DFT results

Task: estimate the RPBE result for B substituting for Si at the (011) twin boundary in MnP-type NiSi (1.51 solute atoms per nm²) (remark: not checked against measurements).
Answer: segregation energy from the same sort of site in bulk NiSi (negative if bound) (most stable site) -0.18 eV